Simulation summary

Calculations on a Hf atom (bonded to 4 I, and to O of the surface) of intact adsorbed HfI4 on α-cristobalite SiO2(101) with 4.9 Q³ silanols/nm² (areal coverage of 0.61 per square nanometer) with PBEsol ΔSCF on r²SCAN+rVV10 geometries (remark: not checked against measurements; less sure for a transition metal in a compound) yield a Hf 4f7/2 BE shift from Hf with 4 bonded I neighbors in HfI4 vapor of -0.60 eV.
With PBEsol ΔSCF on r²SCAN+rVV10 geometries, we obtain for a surface Hf atom (bonded to 6 O, and to N of the adsorbate; 3.2 Å below the adsorbate-free surface's top heavy atom) beside intact adsorbed SiMe3(NMe2) on OH-terminated amorphous HfO2 (6.7 OH nm⁻²) (areal coverage of 0.84 per square nanometer) (remark: its lab check passed, but had no case like this; one small patch, and a learned potential made the glass; less sure for a transition metal in a compound) a XPS chemical shift of Hf 4f7/2 from the substrate component of 0.24 eV.